Calculated properties

We ran r²SCAN with HSE06 band edges on NbRh on an AlGaAs2(001) substrate (remark: this method failed its lab check) and found that its Schottky barrier Φn is 0.88 eV and its Schottky barrier Φp is 0.86 eV. When a Zn0.875Mg0.125S0.5625Te0.4375/Zn0.5625Cd0.4375S0.75Te0.25 heterostructure (substrate: GaAs(001)) is calculated with HSE06+SOC, the barrier height for electrons going from Zn0.875Mg0.125S0.5625Te0.4375 to Zn0.5625Cd0.4375S0.75Te0.25 is -0.648 eV, the barrier height for holes going from Zn0.875Mg0.125S0.5625Te0.4375 to Zn0.5625Cd0.4375S0.75Te0.25 is 0.195 eV, the computed band gap Eg of Zn0.875Mg0.125S0.5625Te0.4375 is 2.177 eV and the computed band gap Eg of Zn0.5625Cd0.4375S0.75Te0.25 is 1.725 eV. When TiAl on an AlAs(001) substrate is calculated with r²SCAN, the interfacial energy σ is 0.64 J/m^2. We ran r²SCAN+rVV10 on F-43m AlAs(100) on I4/mmm SnF4(001) and found that its work of separation (WoS) is 1.87 J/m^2, its shortest nearest-neighbor distance across the interface is 1.69 Å and its interface dipole potential is -1.62 eV. We ran r²SCAN on B in place of Si at the interface of SiO2 on Si(110), graded model (0.8×10¹⁴ per cm²) (remark: a nearly equal site gives another shift; an idealized interface; this method failed its lab check) and found that its solute segregation energy ΔE_seg referenced to a bulk-like site in Si is -0.10 eV. When Na (interstitial) at the boundary between the Si0.5Ge0.5 layer and the underlying Si(111) (areal density 1.95 × 10¹⁴ cm⁻²) is calculated with r²SCAN (remark: the alloy is an ordered stand-in), the energy of the interstitial configuration in the interior of silicon, measured from the primary interface site is 0.24 eV, the interfacial interstitial energy relative to the main interface site is 0.00 eV and the energy change on moving from the main interface site to an interstitial site in the interior of Si0.5Ge0.5 is 0.02 eV. When Os on a β-Ga2O3(100) substrate is calculated with r²SCAN, the interfacial energy σ is 3.62 J/m^2. We ran r²SCAN+rVV10 with HSE06 band edges on PtTeS on WSi2N4 (remark: unreliable, as it has next to no gap) and found that its barrier height for electrons going from WSi2N4 to PtTeS is -2.199 eV. We ran HSE06 on Ge in place of Ga at the interface of Au(001) on GaAs(001) (1.56×10¹⁴ per cm²) (remark: an idealized interface; the same calculation in r2SCAN failed its lab check on Si and Ge) and found that its Schottky barrier height for electrons is 0.68 eV and its hole Schottky barrier height is 0.67 eV. We ran r²SCAN+rVV10 on P-3m1 CaZn2P2(10-11) on I-42d CuAlS2(101) and found that its work of separation (WoS) is 0.64 J/m^2, its shortest nearest-neighbor distance across the interface is 2.24 Å and its interface dipole potential is -0.64 eV. When α-FeSi2 on a Si(111) substrate, with Cl segregation is calculated with r²SCAN with HSE06 band edges (remark: this method failed its lab check), the Schottky barrier Φn is 0.59 eV and the Schottky barrier Φp is 0.53 eV. When VSi2 on a GaN(0001) substrate is calculated with r²SCAN with HSE06 band edges (remark: this method failed its lab check), the Schottky barrier Φn is 1.28 eV and the Schottky barrier Φp is 1.87 eV.